First-principles data

| crystal | case | functional | remark | result |
|---|---|---|---|---|
| gaseous Se(vinyl)2 | name: divinylselenium | ωB97M-V//ωB97X-D3(BJ) | not checked against measurements | vertical ionisation energy (VIE) 8.12 eV; IP_ad 7.87 eV |
| gaseous Li(O2CH) | name: (formato)lithium | r²SCAN-D4//ωB97X-D3(BJ) | not checked against measurements; an electronic state is unsure | vertical ionisation energy (VIE) 10.23 eV |